DFT results

| Formula | Space group | Case | Functional | Result |
|---|---|---|---|---|
| TaVMoP3 | Cm, monoclinic | - | SCAN | calculated energy band gap 0.00 eV |
| Sc6Pd3LiAg2 | Immm, orthorhombic | - | DFT-PBEsol | isotropic aggregate VP 4.828 km/s; polycrystalline shear wave velocity 2.384 km/s; θD from the mean sound velocity 302.8 K |
| Se4O9 | R-3 | -2% biaxial strain in the (0001) plane | r2SCAN+D3(BJ) | εzz (z normal to the (0001) plane) 0.909 % |
| InGa4P3As2 | R3m, rhombohedral | +0.5% strain applied along the [11-20] axis | r2SCAN+rVV10 | strain energy per atom 0.211 meV atom⁻¹; uniaxial normal stress (compression negative) 0.609 GPa |
| Cd5Ag | P-6m2 | - | hybrid DFT (HSE06) | calculated energy band gap 0.00 eV |
| CsVOCl4 | C2, monoclinic | - | DFT-PBEsol | polycrystalline shear modulus in the Voigt-Reuss-Hill approximation 3.98 GPa; Young's modulus (Voigt–Reuss–Hill average) 10.29 GPa; νH 0.292; isotropic aggregate VP 2.133 km/s; polycrystalline shear wave velocity 1.157 km/s; θD from the mean sound velocity 127.7 K |
| MoCo | P4/mmm, tetragonal | (001) biaxial strain, ε∥ = +2%, ε⊥ = 0 | BEEF-vdW | mean density of states in a window of roughly ±0.2 eV centred on EF 0.795 states/eV per atom; average Fermi velocity 4.411 10⁵ m/s; strain energy per atom 17.25 meV atom⁻¹; direction-averaged in-plane stress σip (positive for tension) 10.51 GPa |
| YBiO2I2 | P4mm, tetragonal | - | r2SCAN+D3(BJ) | mh* (harmonic average over directions) 0.648 m_0 |